DFT results

Compound; Symmetry; Method; Bulk modulus [GPa]
La3AuO6; P2/m; r²SCAN; 123